brannerite-type CoV2O6 (11-2)
functional: r2SCAN+U+rVV10
surface energy γ: 1.13 J/m2